Simulation summary

Cs2KInBr4 [P2/m, No. 10], neutral Cs on the K site, 32 atoms per supercell by r²SCAN -> calculated widest gap near the Fermi level 3.205 eV, calculated gap between filled and empty levels 3.205 eV